DFT results

According to PET-MAD-S 1.6 (machine-learned potential), GaKTe2 [No. 122] has a volume per atom of 36.2 Å³ per atom.